DFT results

Crystal; Symmetry; observed; Method; Energy of formation [eV/atom]
tetragonal tantalum oxyphosphate; P4/nmm, #129; -; DFT (PBEsol); -2.63
monoclinic TlBiP2O8; C2/m, #12; -; r2SCAN+rVV10; -1.94
CsAlTe2; C2/c; -; r2SCAN+rVV10; -1.00
tetragonal PaTh2SbO5; P4/nmm, #129; -; r2SCAN+rVV10; -3.58
monoclinic Pt7HgO16; C2/m, #12; -; DFT (r2SCAN); -0.51
monoclinic dicalcium phosphate; C2, #5; CaHPO4 (P-1): formation enthalpy -435.2 kcal/mol (298 K); DFT (PBEsol); -2.46
tetragonal Ga5CoU; P4/mmm, #123; -; DFT (r2SCAN); -0.38
cubic Mg3NF3; Pm-3m, #221; -; r2SCAN+rVV10; -2.85
trigonal Sc2HCl; P3m1, #156; -; DFT (r2SCAN); -1.05
trigonal InCu2LuO4; P-3m1, #164; -; DFT (r2SCAN); -1.95
pyrochlore yttrium pyrogermanate; -; -; DFT (r2SCAN); -2.85
trigonal PtLu2; P-3m1, #164; -; DFT (r2SCAN); -0.79
orthorhombic chromium monoboride; -; formation enthalpy -75.4 kJ/mol (orthorhombic); DFT (PBE); -0.53
CaBiO2Br; Cmcm; -; DFT (r2SCAN); -2.12
orthorhombic strontium bromide; Pbca, #61; SrBr2 (P4/n): formation enthalpy -716.4 kJ/mol (298 K); r2SCAN+rVV10; -2.42
cubic cesium hexafluoronickelate(IV); Fm-3m, #225; -; DFT (r2SCAN); -2.50